compound & symmetry & case & method & adsorption energy of O by RPBE [eV] \\
\hline
LaIrIn$_2$ & Cmcm, No. 63 & (0 1 0) slab & RPBE & -1.426 \\